1. Si0.5Ge0.5(100) fully covered by OH–Si–Ge–H dimers, with the adsorbates on alternating sides of the row, etch step (*Ge)2(*GeH)Si(OH) + HF(g) + H2O(g) → (*Ge)(*GeH)SiF(OH) + *GeH + H2O(g) (HF breaking the Si-Ge back bond, with H2O as the proton's relay), at the Si that starts bonded to O at 1.66, Ge at 2.39, Ge at 2.39 and Ge at 2.46 Å, whose 2.39 Å bond breaks, 1.22 nm² cell: r2SCAN+rVV10 (remark: this method missed its lab check on barriers; a lower path may exist; one random arrangement of the alloy) activation barrier (from the adsorbed state) 1.58 eV, transition-state energy (relative to the separated reactants) 0.26 eV, reverse barrier (from the adsorbed products) 1.60 eV
2. 2H-AlN, Hf-on-Al substitution complexed with a Ti-on-Al substitution, charge 0, spin 1, about C1 symmetry, nucleus: Ti with 4 N at 1.99 to 2.11 Å, part of the defect and with the most spin: hybrid DFT (HSE06) (remark: transition-metal guests' couplings missed their lab check; much of the isotropic part may be the PAW potential's error; the orbital term is left out, and may be large) isotropic ⁴⁷Ti hyperfine coupling a 13.7 MHz
3. rutile O2Ti, Ni-on-Ti substitution, charge +2, spin 1, about Cs symmetry, nucleus: O with 1 Ni at 1.86 Å and 2 Ti at 2.20 to 2.22 Å, with the most spin, mean of 2 alike: r2SCAN on HSE06 geometries (remark: a lower, rearranged state exists; the ground state is unsure) quadrupole coupling eQVzz/h of ¹⁷O -9.83 MHz, net spin on the atom (in its Voronoi cell) 0.803 electrons
4. β-Si3N4(0001) with 6.0 OH and 6.0 NH per nm², ordered monolayer of the silanetriol C6H3F5O3Si (O-H* + R-Si(OH)3 → O-Si(OH)2R* + H2O, R = pentafluorophenyl), 2 molecules per nm², 1 per cell: BEEF-vdW on rev-vdW-DF2 geometries (remark: this kind of calculation missed its lab check; such changes were mostly too negative; the silanes aren't cross-linked) change in work function on coating (the step in the vacuum level, with no band bending) -1.19 eV
5. fluorinated monoclinic HfO2(-111), with 18.3 F per nm², C atom (bonded to 3 H, and to Hf of the surface) of intact adsorbed AlMe3, coverage 0.76 per nm²: HSE06 ΔSCF on r2SCAN+rVV10 geometries (remark: its lab check passed, but had no case like this; the surface is metastable, as it has a lower form; partly dissociated, with a bond stretched by over 18%; at best metastable, as a reacted form is lower; a bond of the surface opens) core-level C 1s binding energy (from the vacuum level of the adsorbate-free surface, calibrated to one measured line) 290.25 eV
6. amorphous 3:2:1 indium-gallium-zinc oxide, In atom (bonded to 6 O and 1 H; to 6 O without the defect; 2.43 Å from the defect) at an O vacancy holding two H (charge 0; as two H on metals; the missing O was bonded to 2 In and 1 Ga; nearest metals Ga at 2.0 Å, In at 2.0 Å, In at 2.2 Å, Ga at 3.2 Å and Ga at 3.4 Å): LAK on r2SCAN geometries (remark: such values missed their lab check, which had only other elements; a learned potential made the glass) quadrupole coupling C_Q of ¹¹⁵In -273 MHz
7. [La(C6H5O7)(H2O)6] = [La(C6H5O7)(OH)(H2O)5]⁻ + H⁺ in aqueous solution, ligand, in any protonation state: citrate: PBE0-D3(BJ)/SMD//B3LYP-D4 with no outer waters and a literature proton hydration energy (remark: the same calculation in ωB97M-V/SMD missed its lab check; the method's mean absolute error on like measurements is 4.1 log units) pKa at 25 °C 13.9
8. hydroxylated m-ZrO2(001) with 7.5 bridging OH/nm², band of the symmetric Zr-O stretch of OH bonded to Hf and two Zr (one mode per cell) at the reacting site after the step O-H* + HfCl4 → O-HfCl3* + HCl, 1.1 nm² cell: r2SCAN+rVV10 (remark: the product may have lower forms) mean length of the stretching bonds 2.267 Å, Cartesian force constant between the bond's two atoms (along the bond) 2.9 eV/Å²